At the DD-PBE0 level, one F atom replacing one O atom in a-InGaZnO₄ at a reduced density of 5.24 g/cm³ (oxygen site, original nearest neighbors: Ga 1.87 Å, In 2.11 Å, In 2.15 Å) (remark: a learned potential made the glass; not checked against measurements; one site in one model) shows a transition level (+/-) below Ec of -0.22 eV.